gamma-copper(I) chloride, -0.75% isotropic strain within the (110) plane
functional: DFT-PBE
mass density: 4.141 g cm⁻³
mean nearest-neighbor separation: 2.340 Å
min. Cu–1NN distance: 2.340 Å
longest Cu–neighbour distance in the first coordination sphere: 2.350 Å
strain perpendicular to the (110) plane: 0.894 %
measured: unstrained CuCl (nantokite, F-43m): density = 4.14 g/cm³ (measured specific gravity)

rock-salt SrS (Fm-3m)
functional: DFT-PBEsol
mass density: 3.739 g cm⁻³
mean nearest-neighbor separation: 2.984 Å
a: 5.968 Å
⟨d⟩ from the S site to its 6 NNs: 2.984 Å
measured: density = 3.7 g/cm³ (NaCl type), a = 6.02 Å (298 K)

CuGa (P4/mmm)
functional: DFT-PBE
mass density: 7.829 g cm⁻³
mean nearest-neighbor separation: 2.698 Å
a: 2.747 Å
unit-cell parameter c: 3.746 Å
⟨d⟩ from the Ga site to its 12 NNs: 2.715 Å

MgZn₄CdSe₆ (magnesium zinc cadmium selenide) (#5)
functional: DFT-PBEsol
mass density: 5.041 g cm⁻³
mean nearest-neighbor separation: 2.467 Å
a: 12.89 Å
b: 5.787 Å
unit-cell parameter c: 8.117 Å
β (conventional cell): 108.4 °